Computed values

According to BLYP, a (110) slab of Mg₄Rh₅Ge in P4/mmm (thickness t = 4.3 Å) (remark: doubtful: it includes the strain energy of another functional's geometry) has a surface energy of 1.10 J/m².

At the DFT-r2SCAN level, the (10-10) surface of IrCo5 in P-62m (15.1 Å film) shows a surface energy of 2.30 J/m².

According to DFT-PBEsol, a (010) slab of TlTaSe₃ in Pnma (thickness t = 5.4 Å) has a surface energy of 0.41 J/m².

According to DFT-r2SCAN, a (0001) slab of Ca₂Y₂Au₃ in R3̄m (thickness t = 16.3 Å) has a surface energy of 0.91 J/m².

At the PET-OMat-S (machine-learned potential) level, a (010) slab of Sc₂MnNiO₆ in P2₁/c (thickness t = 8.0 Å) (remark: not the ground state) shows a surface energy of 1.53 J/m².

According to DFT-PBEsol, the (10-10) surface of Y2Ni3Cu in P63/mmc (13.2 Å film) has a surface energy of 1.52 J/m².

According to DFT (LDA), the (110) surface of YScCu2 in P4/mmm (9.4 Å film) (remark: doubtful: it includes the strain energy of another functional's geometry) has a surface energy of 1.54 J/m².

At the MS-PBEl level, a (110) slab of La₂PdZn in P2₁/m (thickness t = 10.6 Å) (remark: doubtful: it includes the strain energy of another functional's geometry) shows a surface energy of 0.99 J/m².

According to MS1, the (110) surface of K2PdF4 in C2/m (15.0 Å film) (remark: doubtful: it includes the strain energy of another functional's geometry) has a surface energy of 0.32 J/m².

At the DFT-r2SCAN level, a (101̄0) slab of IrAl₂ in P6̄2m (thickness t = 12.3 Å) shows a surface energy of 1.98 J/m².

According to DFT-PBEsol, a (100) slab of HfZr₄C₄ in I4/m (thickness t = 11.1 Å) has a surface energy of 2.41 J/m².

According to DFT-r2SCAN, the (100) surface of Ag2CuSn in Pmmn (6.9 Å film) has a surface energy of 0.77 J/m².